Simulation summary

According to HSE06 hybrid DFT, Zn2SnSiP4 (I-4) has a calculated electronic band gap of 1.9 eV.